Calculated properties

Formula  System  Functional  Remark  Result
pristine p(2×2)-reconstructed Ge(100) with buckled dimers  Si atom (bonded to H and 3 C) of intact adsorbed SiHMe3, coverage 0.78 per nm²  PBEsol ΔSCF on r²SCAN+rVV10 geometries  not checked against measurements  core-level Si 2p3/2 binding-energy shift (relative to Si bonded to H and 3 C in gaseous SiHMe3) -0.52 eV
non-crystalline HfO2 carrying 6.7 fluorine atoms per nm² of surface  Si atom (bonded to 3 H and N; one of 3 alike) of intact adsorbed trisilylamine, coverage 0.84 per nm²  HSE06 ΔSCF on r²SCAN+rVV10 geometries  not checked against measurements; one small patch, and a learned potential made the glass; the surface is metastable, as it has a lower form  Si 2p3/2 binding energy shift relative to Si bonded to 3 H and N in gas-phase SiH3(NSi2H6) 0.33 eV
NH2- and NH-covered beta-phase Si3N4(0001) (6.0 and 6.0 per nm², respectively)  Si atom (in I3Si; bonded to 3 I, and to N of the surface) of the adsorbed product of the step N-H* + SiI4 → N-SiI3* + HI, coverage 0.67 per nm²  HSE06 ΔSCF on r²SCAN+rVV10 geometries  not checked against measurements; the product may have lower forms  Si 2p3/2 BE shift from Si with 4 bonded I neighbors in SiI4 vapor -2.13 eV
uncovered (110) face of tantalum  Si atom (in SiH; bonded to H, and to 4 Ta of the surface) of reacted SiH2Cl2 (split into SiH (on Ta), H (on Ta) and 2 × Cl (on Ta)), coverage 0.81 per nm²  r²SCAN ΔSCF on r²SCAN+rVV10 geometries  not checked against measurements; other products may be lower  vacuum-referenced Si 2p3/2 binding-energy shift (work function of the adsorbate-free surface added) vs. gas-phase SiH2Cl2 (Si bonded to 2 H and 2 Cl) -5.84 eV; Si 2p3/2 initial-state CLS (vs. Si bonded to 2 H and 2 Cl in gas-phase SiH2Cl2, adsorbate-free surface work function added) -2.05 eV; final-state (screening) part of the Si 2p3/2 shift (relative to Si bonded to 2 H and 2 Cl in gaseous SiH2Cl2, after adding the adsorbate-free surface's work function) -3.79 eV
pristine p(2×2)-reconstructed Si(100) with buckled dimers  Si atom (bonded to 2 H and 2 N, and to Si of the surface) of intact adsorbed SiH2(NEt2)2, coverage 0.42 per nm²  r²SCAN ΔSCF on r²SCAN+rVV10 geometries  not checked against measurements; partly dissociated, with a bond stretched by over 18%; at best metastable, as a reacted form is lower  Si 2p3/2 core-level binding-energy shift relative to Si bonded to 2 H and 2 N in gaseous SiH2(NEt2)2 -0.73 eV; initial-state part of the Si 2p3/2 shift (relative to Si bonded to 2 H and 2 N in gaseous SiH2(NEt2)2) 1.81 eV; final-state (screening) part of the Si 2p3/2 shift (relative to Si bonded to 2 H and 2 N in gaseous SiH2(NEt2)2) -2.54 eV
uncovered (111) face of platinum  Si atom (bonded to 3 C and Cl) of intact adsorbed SiMe3Cl, coverage 0.94 per nm²  r²SCAN ΔSCF on r²SCAN+rVV10 geometries  not checked against measurements; at best metastable, as a reacted form is lower  vacuum-referenced Si 2p3/2 binding-energy shift (work function of the adsorbate-free surface added) vs. Si bonded to 3 C and Cl in gas-phase trimethylsilyl chloride -0.44 eV; initial-state part of the Si 2p3/2 shift (relative to Si bonded to 3 C and Cl in gaseous SiMe3Cl, after adding the adsorbate-free surface's work function) 1.32 eV; final-state (screening) part of the Si 2p3/2 shift (relative to Si bonded to 3 C and Cl in gaseous SiMe3Cl, after adding the adsorbate-free surface's work function) -1.76 eV
Si0.5Ge0.5(100)-(2×1), with one H on each dimer atom  Si atom (in Cl3Si; bonded to 3 Cl, and to Si of the surface) of the adsorbed product of the step Si-H* + SiCl4 → Si-SiCl3* + HCl, coverage 0.82 per nm²  r²SCAN ΔSCF on r²SCAN+rVV10 geometries  not checked against measurements; one random arrangement of the alloy; the product may have lower forms  Si 2p3/2 BE shift from Si with 4 bonded Cl neighbors in SiCl4 vapor -3.24 eV; initial-state component of the Si 2p3/2 binding energy shift with respect to Si coordinated by 4 Cl atoms in gaseous SiCl4 -1.19 eV; Si 2p3/2 BE shift due to final-state effects, referenced to Si with 4 bonded Cl neighbors in SiCl4 vapor -2.05 eV
OH-terminated bixbyite In2O3(111) with a bridging OH density of 3.4 nm⁻²  Si atom (in Cl5Si2; bonded to 2 Cl and Si, and to 2 O of the surface) of the adsorbed product of the step O-H* + Si2Cl6 → O-Si(SiCl3)Cl2* + HCl (SiCl3 = trichlorosilyl), coverage 0.56 per nm²  PBEsol ΔSCF on r²SCAN+rVV10 geometries  not checked against measurements; the product may have lower forms  Si 2p3/2 binding energy minus that of Si bonded to 3 Cl and Si in gaseous Si2Cl6 -2.58 eV
Ru(0001) fully covered with fcc-site H  Si atom (bonded to 2 F and H, and to 3 Ru of the surface) of intact adsorbed SiF2, coverage 0.99 per nm²  RPBE ΔSCF on r²SCAN+rVV10 geometries  not checked against measurements; a bond of the surface opens  E_B(Si 2p3/2) + Φ(adsorbate-free surface) − E_B(Si 2p3/2 of Si bonded to 2 F in gas-phase SiF2) -4.05 eV
unfunctionalized (0001) face of hexagonal La2O3  Si atom (bonded to N and 3 C; one of 2 alike) of intact adsorbed SiMe3(NHSiMe3), coverage 0.83 per nm²  PBEsol ΔSCF on r²SCAN+rVV10 geometries  not checked against measurements; a little less sure, as it converged slowly  Si 2p3/2 BE shift relative to Si bonded to N and 3 C in gaseous SiMe3(NHSiMe3) -0.51 eV
clean AlN(10-10) slab  Si atom (bonded to 3 H and N, and to N of the surface) of intact adsorbed SiH3(NMe2), coverage 1.08 per nm²  PBEsol ΔSCF on r²SCAN+rVV10 geometries  not checked against measurements; at best metastable, as a reacted form is lower  core-level Si 2p3/2 binding-energy shift (relative to Si bonded to 3 H and N in gaseous SiH3(NMe2)) -0.62 eV
clean TiN(100) slab  Si atom (bonded to 2 H, and to N of the surface) of intact adsorbed SiH2, coverage 0.86 per nm²  r²SCAN ΔSCF on r²SCAN+rVV10 geometries  not checked against measurements  E_B(Si 2p3/2) + Φ(adsorbate-free surface) − E_B(Si 2p3/2 of Si bonded to 2 H in gas-phase SiH2) -5.06 eV; Si 2p3/2 binding-energy shift excluding final-state relaxation, with the pre-adsorption surface work function added (reference: Si bonded to 2 H in gas-phase SiH2) -1.18 eV; final-state (FS) term of the Si 2p3/2 CLS (ref. Si bound to 2 H in SiH2 gas, adsorbate-free surface WF added) -3.88 eV
uncovered (111) face of aluminum  Si atom (in SiH3; bonded to 3 H, and to Al of the surface) of the adsorbed product of the step SiH3(NiPr2) → SiH3* + NiPr2*, coverage 0.91 per nm²  PBEsol ΔSCF on r²SCAN+rVV10 geometries  not checked against measurements; the product may have lower forms  vacuum-referenced Si 2p3/2 BE shift (adsorbate-free substrate's work function added) from the gas-phase SiH3(NiPr2) value for Si with bonds to 3 H and N -2.80 eV
hydroxyl-covered anatase TiO2(001) with a terminal OH density of 4.7 × 10¹⁴ cm⁻²  Si atom (in C7H20NSi, which has no bond to the surface; bonded to 3 C and N) of reacted SiMe3(NEt2) (turned into C7H20NSi (with H from the slab, with no bond to the surface)), coverage 0.78 per nm²  r²SCAN ΔSCF on r²SCAN+rVV10 geometries  not checked against measurements; the real surface's full reconstruction is left out; other products may be lower  core-level Si 2p3/2 binding-energy shift (relative to Si bonded to N and 3 C in gaseous SiMe3(NEt2)) 1.53 eV; initial-state part of the Si 2p3/2 shift (relative to Si bonded to N and 3 C in gaseous SiMe3(NEt2)) 2.43 eV; final-state (screening) part of the Si 2p3/2 shift (relative to Si bonded to N and 3 C in gaseous SiMe3(NEt2)) -0.90 eV
Ir(111) with a quarter monolayer of O adsorbed at fcc hollows in a (2×2) pattern  Si atom (in Br2Si; bonded to 2 Br, and to O and Ir of the surface) of reacted SiBr4 (split into Br2Si (on Ir and O) and 2 × Br (on Ir)), coverage 0.98 per nm²  RPBE ΔSCF on r²SCAN+rVV10 geometries  not checked against measurements; other products may be lower  E_B(Si 2p3/2) + Φ(adsorbate-free surface) − E_B(Si 2p3/2 of Si bonded to 4 Br in gas-phase SiBr4) -3.30 eV
SiO2(10-10) (α-quartz) hydroxylated with 7.6 vicinal silanols per nm²  Si atom (in C5H16NSi, which has no bond to the surface; bonded to N and 3 C) of reacted SiMe3(NMe2) (turned into C5H16NSi (with H from the slab, with no bond to the surface)), coverage 0.76 per nm²  PBEsol ΔSCF on r²SCAN+rVV10 geometries  not checked against measurements; other products may be lower  Si 2p3/2 core-electron binding energy shift (ΔCEBE) from Si attached to N and 3 C in an isolated Me3SiNMe2 molecule 1.35 eV
pristine (010) facet of Pnma NiSi (smallest lattice constant b)  Si atom (bonded to O and 3 C) of intact adsorbed SiMe3(OH), coverage 0.89 per nm²  RPBE ΔSCF on r²SCAN+rVV10 geometries  not checked against measurements; the thin slab distorts; the surface is metastable, as it has a lower form; the hole is probably overscreened in this small cell  core-level Si 2p3/2 binding-energy shift (relative to Si bonded to O and 3 C in gaseous SiMe3(OH), after adding the adsorbate-free surface's work function) 0.14 eV
pristine (001) facet of C54-type TiSi2  Si atom (in C3H9Si; bonded to 3 C, and to Si and Ti of the surface) of reacted SiMe3(OMe) (split into C3H9Si (on Si and Ti) and CH3O (on Ti)), coverage 0.64 per nm²  r²SCAN ΔSCF on r²SCAN+rVV10 geometries  not checked against measurements; the thin slab distorts; the surface is metastable, as it has a lower form; other products may be lower  core-level Si 2p3/2 binding-energy shift (relative to Si bonded to O and 3 C in gaseous SiMe3(OMe), after adding the adsorbate-free surface's work function) -2.46 eV; initial-state part of the Si 2p3/2 shift (relative to Si bonded to O and 3 C in gaseous SiMe3(OMe), after adding the adsorbate-free surface's work function) 0.42 eV; final-state (screening) part of the Si 2p3/2 shift (relative to Si bonded to O and 3 C in gaseous SiMe3(OMe), after adding the adsorbate-free surface's work function) -2.88 eV
uncovered (100) face of copper  Si atom (in Cl5Si2; bonded to 2 Cl and Si, and to 2 Cu of the surface) of reacted Si2Cl6 (split into Cl5Si2 (on Cu) and Cl (on Cu)), coverage 0.99 per nm²  r²SCAN ΔSCF on r²SCAN+rVV10 geometries  not checked against measurements; other products may be lower  vacuum-referenced Si 2p3/2 binding-energy shift (work function of the adsorbate-free surface added) vs. gas-phase Si2Cl6 (Si bonded to 3 Cl and Si) -3.62 eV; initial-state component of the Si 2p3/2 binding-energy shift with respect to Si bonded to 3 Cl and another Si in the free Si2Cl6 molecule (vacuum-referenced by adding the adsorbate-free surface's work function) -0.95 eV; Si 2p3/2 binding-energy shift due to final-state screening (relative to Si with bonds to 3 Cl and Si in Si2Cl6 vapour, after adding the adsorbate-free surface's work function) -2.67 eV
bare W(110)  Si atom (bonded to 2 H, and to 3 W of the surface) of intact adsorbed Si2H6, coverage 0.88 per nm²  r²SCAN ΔSCF on r²SCAN+rVV10 geometries  not checked against measurements; partly dissociated, with a bond stretched by over 18%; at best metastable, as a reacted form is lower  vacuum-referenced Si 2p3/2 binding-energy shift (work function of the adsorbate-free surface added) vs. gas-phase Si2H6 (Si bonded to 3 H and Si) -1.73 eV; initial-state component of the Si 2p3/2 binding-energy shift with respect to Si bonded to 3 H and another Si in the free Si2H6 molecule (vacuum-referenced by adding the adsorbate-free surface's work function) 1.41 eV; Si 2p3/2 binding-energy shift due to final-state screening (relative to Si with bonds to 3 H and Si in Si2H6 vapour, after adding the adsorbate-free surface's work function) -3.14 eV
hydroxylated monoclinic ZrO2(-111), with 4.5 bridging OH per nm²  Si atom (bonded to 2 H and 2 I, and to 2 O of the surface) of intact adsorbed SiH2I2, coverage 0.75 per nm²  HSE06 ΔSCF on r²SCAN+rVV10 geometries  not checked against measurements; at best metastable, as a reacted form is lower; a bond of the surface opens  ΔBE(Si 2p3/2) vs. Si bonded to 2 H and 2 I in SiH2I2(g) -1.97 eV
uncovered (0001) face of cobalt  Si atom (in C3H9Si; bonded to 3 C, and to 3 Co of the surface) of the adsorbed product of the step SiHMe3 → SiMe3* + H*, coverage 1.19 per nm²  PBEsol ΔSCF on r²SCAN+rVV10 geometries  not checked against measurements; the product may have lower forms  core-level Si 2p3/2 binding-energy shift (relative to Si bonded to H and 3 C in gaseous SiHMe3, after adding the adsorbate-free surface's work function) -1.37 eV
bare diamond(100), with symmetric dimers (2×1)  Si atom (in Cl3Si; bonded to 3 Cl, and to C of the surface) of reacted SiCl4 (split into Cl3Si (on C) and Cl (on C)), coverage 0.99 per nm²  r²SCAN ΔSCF on r²SCAN+rVV10 geometries  not checked against measurements; other products may be lower  Si 2p3/2 BE shift from Si with 4 bonded Cl neighbors in SiCl4 vapor -1.81 eV; initial-state component of the Si 2p3/2 binding energy shift with respect to Si coordinated by 4 Cl atoms in gaseous SiCl4 -0.22 eV; Si 2p3/2 BE shift due to final-state effects, referenced to Si with 4 bonded Cl neighbors in SiCl4 vapor -1.59 eV
pristine β-Ga2O3(010)  Si atom (in H5Si2; bonded to 2 H and Si, and to O of the surface) of reacted Si2H6 (split into H5Si2 (on O) and H (on Ga)), coverage 0.73 per nm²  HSE06 ΔSCF on r²SCAN+rVV10 geometries  not checked against measurements; the surface is metastable, as it has a lower form; other products may be lower  Si 2p3/2 binding energy minus that of Si bonded to 3 H and Si in gaseous Si2H6 0.62 eV